DFT results

[HSE06-D3(BJ)//r2SCAN+rVV10] amorphous SiO2 bearing 1.4 free OH groups per nm², ligand transfer O* + Hacac → O-H* + acac*, which hands acac to a top Si atom (originally bonded to 4 O), 1.45 nm² cell (remark: not checked against measurements; one patch of a glass that a learned potential made; the site is in a strained three-membered ring; the surface is metastable, as it has a lower form): reactant adsorption energy before reaction (negative means binding) = -1.62 eV, energy of the product relative to the separated reactants = -1.20 eV, reaction energy (from the separated reactants to the product, in the surface's lowest form found) = -1.56 eV
[r2SCAN] underdense amorphous InGaZnO4 of density 5.24 g/cm³, O atom (bonded to 1 In, 1 Ga and 1 Zn; 3.60 Å from the defect) at an O vacancy (charge 0; the missing O was bonded to 1 In and 3 Zn; nearest metals Zn at 1.8 Å, In at 1.9 Å, Zn at 2.3 Å and Zn at 2.7 Å) (remark: not checked against measurements; a learned potential made the glass; with the core hole its sign may differ): O 1s binding energy shift in the initial-state approximation, relative to the O mean in the pristine film = -0.78 eV, initial-state chemical shift of the O 1s XPS binding energy from the same atom's defect-free value = -0.24 eV